RbLiNp2Se4 (Cmcm) | r²SCAN+rVV10 | mh* (∥ a): 0.11 m₀ | hole effective mass along [010]: 29 m₀
CePtAl (Pnma) | DFT (r2SCAN) | formation energy: -1.11 eV per atom